Computed values

Task: estimate the HSE06 result for Sc2GaN3 (P-3m1).
Answer: calculated min. direct gap 3.217 eV

Q: What does PBE+U give for MgLa2VO6 (R-3)?
A: The net magnetic moment μ is 0.10 μ_B/atom.